Calculated properties

ordered Sr$_{0.5}$Ca$_{0.5}$Ni$_{2}$F$_{6}$ [C2/m], (001) in-plane biaxial strain of +1% | r2SCAN | highest spin moment of any atom: 1.757 Bohr magnetons | E$_{strain}$: 0.570 meV atom⁻¹ | half-trace of the in-plane stress tensor (compression negative): 0.966 GPa
ordered Hf$_{0.5}$Zr$_{0.5}$VSeTe$_{3}$ [Pm] | HSE06 | highest spin moment of any atom: 1.899 Bohr magnetons
barium manganese osmium oxide (BaMnOsO$_{6}$) [P312], (0001) in-plane biaxial strain of -4.5% | r²SCAN-L | highest spin moment of any atom: 2.671 Bohr magnetons
Li2Co2TeO6 [C2/m] | PBE+U | highest spin moment of any atom: 2.710 Bohr magnetons